amorphous SiO$_2$ surface carrying 2.1 × 10¹⁴ OSi(CH3)3/cm² and 2.1 × 10¹⁴ OH/cm², band of the symmetric Si-O stretch of OH bonded to Si (mixed with the bend of OH bonded to Si; one mode per cell), 1.5 nm² per periodic cell by rev-vdW-DF2 (remark: such values missed their lab check in r2SCAN+rVV10; one small patch, and a learned potential made the glass) => harmonic wavenumber 932 cm^-1
(0001)-oriented β-Si$_3$N$_4$ with 6.0 NH$_2$ and 6.0 NH surface species per nm², band of the antisymmetric N-H stretch of NH2 bonded to Si (one mode per cell) at the reacting site before the step N-HfCl3* + N2H4 → N-HfCl2(NHNH2)* + HCl (earlier: HfCl4 binds at N-H and loses Cl as HCl), 1.5 nm² per periodic cell by rev-vdW-DF2 (remark: such values missed their lab check in r2SCAN+rVV10) => harmonic wavenumber 3526 cm^-1
O/Ir(111) at θ = 1/4 ML, fcc hollow sites, (2×2), band of the C-C stretch of CH bonded to two C and Ru (mixed with the bend of CH bonded to two C and Ru; the higher in wavenumber of 2 such; 4 modes per cell) at the reacting site after the step RuCp2 → C10H9Ru* + H* (RuCp2 dissociates at a C-H bond of a ring), 1.0 nm² per periodic cell by DFT (PBEsol) (remark: such values missed their lab check in r2SCAN+rVV10; the product may have lower forms) => intensity-weighted mean harmonic frequency 1353 cm^-1
MgO in Fm-3m, B on Mg's site next to F on O's site, charge 0, Cs symmetry, local vibrational mode: the highest of 2 by HSE06 at r2SCAN's lattice (remark: its lab check passed, but had no case like this) => harmonic wavenumber 999 cm^-1
Ru(0001) with no preadsorbed species, band of the up-and-down vibration of H bonded to three Ru (one mode per cell) at the reacting site after the step Pt(MeCp)Me3 → C9H15Pt* + H* (Pt(MeCp)Me3 dissociates at a C-H bond of the ring's methyl), 1.0 nm² per periodic cell by DFT (PBEsol) (remark: such values missed their lab check in r2SCAN+rVV10; the product may have lower forms) => harmonic wavenumber 1112 cm^-1
Mo(110) with no preadsorbed species, band of the wag of H bonded to Mo and Si (one mode per cell) at the reacting site before the step SiH3* → SiH2* + H* (earlier: SiH4 dissociates at its bond to H), 1.1 nm² per periodic cell by DFT (PBEsol) (remark: such values missed their lab check in r2SCAN+rVV10) => harmonic wavenumber 263 cm^-1
amorphous InGaZnO4 with 6.9 OH per nm², band of the bend of OH bonded to Ga and In (the higher in wavenumber of 2 such; one mode per cell) at the reacting site after the step O-H* + TiCl4 → O-TiCl3* + HCl, 1.2 nm² cell by r2SCAN+rVV10 (remark: such values missed their lab check in r2SCAN+rVV10; one small patch, and a learned potential made the glass; the product may have lower forms) => harmonic wavenumber 1035 cm^-1, harmonic frequency with H replaced by D 769 cm^-1
dimerized Si(100)-(2×1) slab with one Si–NH$_2$ and one Si–H bond per dimer (all Si–NH$_2$ on the same side of the row), band of the rock of CH3 bonded to N (mixed with the rock of CH3 bonded to C; the lower in wavenumber of 2 such; 6 modes per cell) at the reacting site after the step N-H* + Hf(NEtMe)4 → N-Hf(NEtMe)3* + HNEtMe, 1.2 nm² per periodic cell by rev-vdW-DF2 (remark: the product may have lower forms) => intensity-weighted mean harmonic frequency 1080 cm^-1
wurtzite gallium nitride in #186, N monovacancy next to a substitutional P impurity at the N site (VN–PN), charge 0, Cs symmetry, local vibrational mode: the highest of 3, mainly a stretch of Ga-P, in a phonon gap by RPBE at r2SCAN's lattice (remark: its lab check passed, but had no case like this) => harmonic wavenumber 460 cm^-1
Rh(111) with no preadsorbed species, band of the symmetric Ti-Cl stretch of Cl bonded to Rh and Ti (mixed with the Rh-Cl stretch of Cl bonded to Rh and Ti; one mode per cell) at the reacting site after the step TiCl4 → TiCl3* + Cl*, 1.0 nm² per periodic cell by r2SCAN+rVV10 (remark: such values missed their lab check in r2SCAN+rVV10; the product may have lower forms) => harmonic wavenumber 318 cm^-1
zinc-blende GaAs in F-43m, Ga on As's site next to N on As's site, charge 0, Cs symmetry, local vibrational mode: the 2nd highest of 3 by HSE06 at r2SCAN's lattice (remark: the ground state's spin is unsure; another spin is lower in r2SCAN) => harmonic vibrational frequency (64-site supercell, single k-point) 445 cm^-1
hydroxylated ($\bar{1}$11) face of monoclinic-phase HfO$_2$ with singly coordinated OH at 2.3 nm⁻² and bridging OH at 2.3 nm⁻², loss peak (mostly the O-H stretch of OH bonded to two Hf) in the infrared difference spectrum (after less before, reacting groups only, field normal to the surface, 20 cm-1 line width) of the step O-H* + HfCp2Cl2 → O-Hf(C5H5)2Cl* + HCl, 1.3 nm² per periodic cell by r2SCAN+rVV10 (remark: such values missed their lab check in r2SCAN+rVV10; other bonds also changed, which the equation doesn't show; the product may have lower forms) => harmonic wavenumber 3762 cm^-1
Al(111) with no preadsorbed species, band of the Al-Cl stretch of Cl bonded to Al (one mode per cell) at the reacting site after the step MoCl4* → MoCl3* + Cl* (earlier: MoCl5 dissociates at its bond to Cl), 1.1 nm² per periodic cell by r2SCAN+rVV10 (remark: such values missed their lab check in r2SCAN+rVV10; the product may have lower forms) => harmonic wavenumber 520 cm^-1
W(110) with no preadsorbed species, band of the N-H stretch of NH bonded to C and two W (one mode per cell) at the reacting site after the step aniline → NHPh* + H* (aniline dissociates at a bond to H), 1.1 nm² per periodic cell by r2SCAN+rVV10 (remark: such values missed their lab check in r2SCAN+rVV10; the product may have lower forms) => harmonic wavenumber 3428 cm^-1, fundamental frequency in the Morse oscillator model 3255 cm^-1, harmonic frequency with H replaced by D 2507 cm^-1
(0001)-oriented α-Al$_2$O$_3$ with a hydroxylated surface (15.3 bridging OH sites/nm²), band of the skeletal bend at CH bonded to two C (the 3rd highest in wavenumber of 4 such; one mode per cell) at the reacting site after the step O-H* + SiPh(OMe)3 → O-SiPh(OMe)2* + MeOH, 1.4 nm² per periodic cell by rev-vdW-DF2 (remark: such values missed their lab check in r2SCAN+rVV10; the product may have lower forms) => harmonic wavenumber 612 cm^-1
diamond (111) slab with every top-layer C capped by a single H, gain peak (mostly the antisymmetric C-H stretch of CH3 bonded to N; the higher in wavenumber of 2 such) in the infrared difference spectrum (after less before, reacting groups only, field normal to the surface, 20 cm-1 line width) of the step C-H* + Hf(NMe2)4 → C-Hf(NMe2)3* + HNMe2, 0.9 nm² per periodic cell by r2SCAN+rVV10 (remark: the product may have lower forms) => harmonic wavenumber 3057 cm^-1
zirconium silicate in #141, H in an interstitial position (H$_\text{i}$), charge -1, C2h symmetry, local vibrational mode: the highest of 2 by DFT (r2SCAN) (remark: rough, as the stretch pulls hard on its neighbours) => harmonic wavenumber 2148 cm^-1, harmonic wavenumber with deuterium substituted for the hydrogen atom of the defect 1543 cm^-1
zinc-blende SiGe in F-43m, P on Ge's site next to interstitial O, an ordered alloy, charge -1, C2v symmetry, local vibrational mode: the 3rd highest of 8 by HSE06 at r2SCAN's lattice => harmonic vibrational frequency (64-site supercell, single k-point) 474 cm^-1
bixbyite indium oxide, substitutional N impurity at the O site next to a substitutional N impurity at the O site (NO–NO), charge +2, C2 symmetry, local vibrational mode: the only one, mainly a stretch of N-N by PBEsol at r2SCAN's lattice (remark: its lab check passed, but had no case like this) => harmonic wavenumber 1333 cm^-1